Calculated properties

Nb$_5$Te(010) surface (#65), 13.7 Å film by r²SCAN → workfunction 4.87 eV
Sc6Zr2O (C2/m), (100) surface, 11.6 Å film by HSE → workfunction 3.37 eV
Pt$_2$RuSc$_3$(10$\bar{1}$0) surface (#164), 15.8 Å film by GGA-PBEsol → workfunction 3.63 eV
Zr$_2$AsN, (110) slab, about 8 Å thick ({100} on the underlying cubic axes), with P for the outermost As by GGA-PBEsol → workfunction 3.39 eV
NiPt$_3$Co$_4$(010) surface (#71), 5.6 Å film by HISS (remark: doubtful: the cells may be in different spin or electronic states, so their differences needn't come from the stated change) → workfunction 4.69 eV
MgAgBi (P4/nmm), (001) surface, 6.9 Å film by HSE (remark: doubtful) → workfunction 3.71 eV
PtZr$_2$Ge(010) surface (#11), 3.9 Å film by MS0 → workfunction 3.79 eV
Bi$_2$ZnSc$_6$(10$\bar{1}$0) surface (#189), 6.7 Å film by r²SCAN → workfunction 3.44 eV
Ti3AsSe3 (P63/m), (11-20) surface, 9.8 Å film by HSEsol → workfunction 4.43 eV
Ga$_2$PdPtCa(100) surface (#129), 6.1 Å film by r²SCAN → workfunction 3.73 eV
orthorhombic PdSi(110) surface, 4.4 Å film by rev-vdW-DF2 → workfunction 4.87 eV
VCo(110) surface (#221), 10.1 Å film by N12 → workfunction 4.29 eV